First-principles data

- CrGeN2 (#194): PET-OMat-S (machine-learned potential) E_f -0.05 eV per atom
- ZrNiSi4 (R-3m): DFT-PBEsol E_f -0.49 eV per atom